First-principles data

2×1-reconstructed Si(100) surface with each dimer atom capped by a single hydrogen atom, reaction Si-H* + Y(MeCp)3 → Si-Y(MeCp)2* + MeCpH (ligand exchange on a hydrogen-ended surface), A_cell = 1.18 nm²; r2SCAN+rVV10; H-C distance at the transition state (a bond that the reaction forms) 1.28 Å; Y-Si distance at the transition state (a bond that the reaction forms) 3.45 Å; Si-H distance at the transition state (a bond that the reaction breaks) 2.05 Å; Y-C distance at the transition state (a bond that the reaction breaks, shortest of 5) 2.76 Å; Y-C distance at the transition state (a bond that the reaction breaks, longest of 5) 2.98 Å
monoclinic HfO2, sulfur–zirconium defect pair (S(O)–Zr(Hf)), charge +1, spin 1/2, on the O site with 3 Hf at a mean 2.08 Å, about C1 symmetry, nucleus: O with 3 Hf at 2.08 to 2.14 Å, 2.58 Å from the atom with the most spin; DD-PBE0 on HSE06 geometries (remark: this charge is never the stable one); isotropic ¹⁷O hyperfine coupling a -5.75 MHz; axial ¹⁷O hyperfine coupling b (A∥ = a + 2b) -4.60 MHz; quadrupole coupling eQVzz/h of ¹⁷O -1.34 MHz; net spin on the atom (in its Voronoi cell) 0.027 electrons
bare Ir(111), band of the skeletal bend at N bonded to two C and two Ir (mixed with the rock of CH3 bonded to N; the highest in wavenumber of 3 such; one mode per cell) at the reacting site after the step Hf(NMe2)4 → Hf(NMe2)3* + NMe2*, 1.0 nm² cell; r2SCAN+rVV10 (remark: such values missed their lab check in r2SCAN+rVV10; the product may have lower forms); harmonic wavenumber 535 cm-1; harmonic wavenumber with D in place of H 457 cm-1
reaction Rh(cod)(Cp)* → Rh(Cp)* + cod* on Rh(111) precovered with 7.6 CO per nm², 1.57 nm² cell, cod: 1,5-cyclooctadiene; harmonic transition-state theory on rev-vdW-DF2 (remark: this method missed its lab check on clean surfaces' barriers; the barrier may be too high, as the path starts above the reactants' lowest state; any barrier to entering the layer is left out; DFT didn't follow the whole path; may be too fast, as any rise to the separated fragments isn't counted); log10 of the reaction probability per collision from the gas (300 °C, if the layer doesn't block it) -3.4
adsorbate-free MgO(100), reaction MgCl2(THF)2* + 2 H* (on O) → Mg vacancy holding 2 H + MgCl2(THF)2(g) at a top Mg atom (originally bonded to 5 O), 1.41 nm² slab cell; ωB97M-V//r2SCAN+rVV10 (remark: not checked against measurements; a state may be metastable); desorption energy of the etch product 2.56 eV
tetragonal NbAl3 [I4/mmm], sulfur hopping between interstitial positions, near-isotropic diffusion, value for the slowest direction; r2SCAN + harmonic transition-state theory (remark: not checked against measurements; most of the impurity would be trapped at vacancies, so a measured diffusivity would be lower; reaching this path from the most stable site may cost more); log10 of the diffusivity in m²/s (100 °C) -21.3; log10 of the diffusivity in m²/s (400 °C) -14.1; log10 of the diffusivity in m²/s (800 °C) -10.9; activation energy of diffusion (Arrhenius slope at 400 °C) 1.19 eV; log10 of the diffusion prefactor D0 in m²/s (400 °C) -5.2
w-AlN, osmium incorporated on the aluminum sublattice (Os(Al)), charge +3, spin 1, about C3v symmetry, nucleus: N with 1 Os at 1.90 Å and 3 Al at 2.01 Å, 1.9 Å from the atom with the most spin; HSE06; isotropic ¹⁴N hyperfine coupling a 0.70 MHz; axial ¹⁴N hyperfine coupling b (A∥ = a + 2b) -2.81 MHz; quadrupole coupling eQVzz/h of ¹⁴N 2.10 MHz; field-gradient asymmetry η 0.00; net spin on the atom (in its Voronoi cell) 0.173 electrons; net s spin on the atom (in its PAW sphere) 0.002 electrons
aqueous reaction Cl2 + Si2H6 → SiH3Cl + SiH3Cl, undissociated species, c = 1 mol/L, pure H2O as implicit solvent only; DLPNO-CCSD(T)/CBS//B3LYP-D4 plus ωB97M-V/SMD solvation (remark: checked against only a few measurements); Gibbs energy of reaction at 25 °C -359.1 kJ/mol
[AsO2(C2O4)]³⁻(aq), trigonal pyramidal, singlet, ligand bound by 1 carboxyl O; ligand, in any protonation state: oxalate; B3LYP-D4/C-PCM with 12 explicit outer waters; mean bond length from As to the ligand's carboxyl O 2.113 Å; mean bond length from As to oxo 1.731 Å; number of hydrogen bonds donated to the outer waters 0.00; number of hydrogen bonds accepted from the outer waters 11
a-In–Ga–Zn–O with cation ratio In:Ga:Zn = 2:1:2, O atom (neighbours Ga at 1.85 Å (which has 4 O), Zn at 2.04 Å (3 O), In at 2.18 Å (5 O), Zn at 2.43 Å (5 O); 3.59 Å from the defect) at an O vacancy with one H 3.5 Å away (charge -1; as H on metal; the missing O was bonded to 2 In and 1 Zn; the metals nearest to the vacant site are In at 1.6 Å, Zn at 1.7 Å, Zn at 1.8 Å, In at 3.6 Å and Zn at 4.0 Å); LAK ΔSCF on r2SCAN geometries (remark: not checked against measurements; a learned potential made the glass; metals trap two of the electrons, and in HSE06 such forms are almost never as stable as charge +1; without the cell's charged background, about 0.2 eV higher per unit of positive charge); core-level O 1s binding-energy shift (relative to its element's mean in the defect-free film) -0.04 eV
reactant-side complex (gas-phase ligand exchange, NiCl2 + SiH2Cl2 → NiHCl + SiHCl3), on the triplet surface; ωB97M-V//ωB97X-D3(BJ) (remark: not checked against measurements); enthalpy at 298 K relative to the separated reactants -41.3 kJ/mol
wurtzite ZnO with Se on 4.17% of the anion sites, stress-free, Zn48O46Se2 cell, uniform polarization reversal through the layered hexagonal structure; r2SCAN+rVV10 (remark: not checked against measurements); switching barrier 145.0 meV per formula unit; energy of the reversed state relative to the start, with the dopants left in place 0.0 meV per formula unit; spontaneous polarization (half the charge switched along c) 83.5 μC/cm²
reaction Ni(dmap)2* → Ni(CH3N(CH3)CH2C(CH3)O)(dmap)* + H* on Al/Ni-terminated NiAl(110) precovered with 21.9 Ni per nm², 1.64 nm² cell, dmap: 1-dimethylamino-2-propoxide; harmonic transition-state theory on optB88-vdW//rev-vdW-DF2 (remark: the same calculation in rev-vdW-DF2 missed its lab check on clean surfaces' barriers; may be too fast, as any rise to the separated fragments isn't counted); log10 of the forward rate constant in s⁻¹ (200 °C) 5.2; log10 of the forward rate constant in s⁻¹ (300 °C) 6.7; log10 of the forward rate constant in s⁻¹ (400 °C) 7.7; log10 of the reaction probability per collision from the gas (300 °C) 0.0
product complex of the gas-phase ligand exchange Cu(dmap)2 + SiH(CH3)3 → CuH(dmap) + Si(CH3)3(OCH(CH2N(CH3)2)(CH3)), doublet; dmap: 1-dimethylamino-2-propoxide; PBE0-D3(BJ)//ωB97X-D3(BJ) (remark: not checked against measurements); enthalpy at 298 K relative to the separated reactants -46.4 kJ/mol
α-cristobalite SiO2(101) with a single-silanol density of 4.9 nm⁻², band of the symmetric Si-C stretch of CH3 bonded to Si (mixed with the symmetric Si-O stretch of O bonded to two Si; one mode per cell) at the reacting site before the step O-SiMe3* + SiH(NMe2)3 → O-SiH(NMe2)2* + SiMe3(NMe2) (earlier: SiMe3(NMe2) binds at O-H and loses NMe2 as HNMe2), 1.6 nm² per periodic cell; rev-vdW-DF2 (remark: not checked against measurements; less sure, as it couples to atoms that were held); infrared intensity (per cell, field normal to the surface) 5.1 km/mol
SiC [F-43m], Pb on Si's site at the antiphase boundary on (110), after sliding sideways from the ideal structure, charge 0; PBEsol on r2SCAN geometries (remark: not checked against measurements; the reference site may not be converged); segregation energy (on the site near the fault that is lowest in r2SCAN, but not in this method, negative if bound) -0.312 eV
unmodified tungsten (110), ordered monolayer of the alcohol C10H5F17O (R-OH → RO* + ½ H2, R = 1H,1H,2H,2H-perfluorodecyl), areal density 2.36 nm⁻², 1-molecule supercell; rev-vdW-DF2; number of gauche bonds in the tails 0 per cell; mean number of bonds to the surface 3 per molecule; mean bond length from the molecule's O to the surface's W 2.22 Å
Ru(0001), with a quarter layer of O in hcp hollows (2×2), C atom (bonded to H, 2 C and Ru; one of 5 alike) of intact adsorbed RuCpEt(CO)2, coverage 0.99 per nm²; PBEsol ΔSCF on r2SCAN+rVV10 geometries (remark: not checked against measurements; at best metastable, as a reacted form is lower); core-level C 1s binding-energy shift (relative to C bonded to H, 2 C and Ru in gaseous RuCpEt(CO)2, after adding the adsorbate-free surface's work function) -0.73 eV
beta-Ga2O3, titanium incorporated on the gallium sublattice (Ti(Ga)), charge 0, spin 1/2, on the Ga site with 6 O at a mean 2.00 Å, about Cs symmetry, nucleus: Ti with 6 O at 1.96 to 2.14 Å, part of the defect and with the most spin; HSE06 (remark: transition-metal guests' couplings missed their lab check; much of the isotropic part may be the PAW potential's error; the orbital term is left out, and may be large); isotropic ⁴⁷Ti hyperfine coupling a 40.4 MHz
C [Fd-3m], Be on C's site next to N on C's site, charge +1, spin 1, about C3v symmetry; HSE06 (remark: such values missed their lab check; not corrected for spin contamination); zero-field splitting D (spin-spin part only) 2179 MHz; size of the zero-field splitting E (spin-spin part only) 0.00 MHz
bixbyite In2O3 [Ia-3], ruthenium incorporated on the indium sublattice (Ru(In)), In site surrounded by 6 O atoms averaging 2.18 Å away, m_tot(q = +2) = 3 μB, m_tot(q = +1) = 2 μB; HISS (remark: such values missed their lab check); vertical emission energy if radiative (electron capture at charge +2) 1.19 eV; vertical photoionization energy (electron release from charge +1) 2.83 eV
splitting of surface-bound SiH2Cl2 into surface-bound SiHCl2 and one hydrogen adatom on the Si termination of C54-TiSi2(111) precovered with C6H6 at an areal density of 1.7 nm⁻², slab cell with a surface area of 1.82 nm²; harmonic transition-state theory on rev-vdW-DF2 (remark: this method missed its lab check on clean surfaces' barriers; it may split as it lands); log10 of the forward rate constant in s⁻¹ (200 °C) 12.2; log10 of the forward rate constant in s⁻¹ (300 °C) 12.4; log10 of the forward rate constant in s⁻¹ (400 °C) 12.5
the first transition state in the aqueous cleavage of the Zr-O bond of Zr(OH)2F-OZr(OH)3 (a cluster model of ZrO2) by H2O2 (keeping its O-O bond), 3 further explicit waters, etchant at 1 mol/L, a path on which the metal first binds the new group; at this point: Zr-O forms; ωB97M-V/SMD//B3LYP-D4; Zr-O Wiberg bond order (bond to the leaving group) 0.89; intrinsic atomic orbital charge on the central Zr 1.79 e; intrinsic atomic orbital charge on the leaving O -0.82 e; Zr-O Wiberg bond order (forming bond) 0.07
orthorhombic (Pca2_1) Hf0.5Zr0.5O2(001) ferroelectric capacitor with W(110) electrodes at zero bias, 8 cation planes thick, ordered alloy, bcc W strained to fit the film, abrupt single-domain model, polarization counted from cubic fluorite, with Mg in place of all the outermost cations and 1 O removed for each outermost cation at its top interface; LDA on r2SCAN+rVV10 geometries (remark: not checked against measurements); difference between the polarities in the two interfaces' mean electron barrier (polarized up minus down) -0.30 eV; energy difference between the polarities (polarized up minus down) -0.38 J/m²
alpha-Al2O3 [R-3c], calcium–nitrogen defect pair (Ca(Al)–N(O)), charge -1, spin 1/2, about C1 symmetry, nucleus: Al with 1 N at 1.86 Å and 5 O at 1.87 to 2.01 Å, 1.86 Å from the atom with the most spin; HSE06 (remark: the isotropic part lacks core polarization); isotropic ²⁷Al hyperfine coupling a -34.3 MHz; axial ²⁷Al hyperfine coupling b (A∥ = a + 2b) 0.78 MHz
(10-10) surface of β-Si3N4 bearing 4.5 NH2 and 4.5 NH per square nanometer, band of the C-H stretch of CH3 bonded to N (the lower in wavenumber of 2 such; 3 modes per cell) at the reacting site after the step N-H* + Hf(NMe2)4 → N-Hf(NMe2)3* + HNMe2, 1.3 nm² per periodic cell; r2SCAN+rVV10 (remark: the product may have lower forms); mean length of the stretching bonds 1.106 Å; Cartesian force constant between the bond's two atoms (along the bond) 26.0 eV/Å²
Mo(110) (clean surface), intact adsorbed SiH2(NHtBu)2, adsorption density 0.65 nm⁻²; r2SCAN on r2SCAN+rVV10 geometries (remark: at best metastable, as a reacted form is lower); work function with the adsorbate 3.42 eV
C at the Ga site near the Si3N4-on-GaN polar-face interfaces, at a depth of 0.5 Å in GaN, measured from interface 1 between its Ga face (0001) and Si3N4; HISS (remark: one site in one model; shallow levels aren't counted; includes a wider rearrangement of the stack); stable charge with the Fermi level at the VBM of GaN 1 e; stable charge with the Fermi level at the CBM of GaN -1 e
the reaction SiH2OH* → SiH2* + OH* on Si-terminated Mo5Si3(110); rev-vdW-DF2 (remark: this method missed its lab check); activation barrier from the adsorbed reactant 0.86 eV
H_i in a-In-Ga-Zn-O (In:Ga:Zn = 3:1:1), sample #8 (168 atoms), Fermi level at the CBM, relative to ½H2; HISS (remark: a learned potential made the glass; not checked against measurements); formation energy at the most stable site (charge -1, counting only the hydride at -1) 0.53 eV
Zn-Hf co-doped wurtzite GaN with 16.7% Zn and 16.7% Hf on the cation sites, uniform switching path through layered-hexagonal, (0001) film, ε_biax = -2%, one quasirandom Ga32Zn8Hf8N48 cell; PBEsol (remark: the same calculation in r2SCAN+rVV10 missed its lab check; real films switch at far lower fields); intrinsic coercive field from the path's steepest slope (forward) 36.8 MV/cm; intrinsic coercive field from the path's steepest slope (backward) 36.4 MV/cm
m-ZrO2, scandium–hydrogen defect pair (Sc(Zr)–H(i)), charge +1, spin 1/2, about C1 symmetry, nucleus: O with 3 Zr at 2.06 to 2.15 Å, 2.74 Å from the atom with the most spin; HSE06 (remark: a lower, rearranged state exists); principal ¹⁷O hyperfine value (smallest in size) 1.38 MHz; principal ¹⁷O hyperfine value (middle in size) 1.73 MHz; principal ¹⁷O hyperfine value (largest in size) -18.2 MHz; core-polarization part of the isotropic ¹⁷O hyperfine coupling 5.50 MHz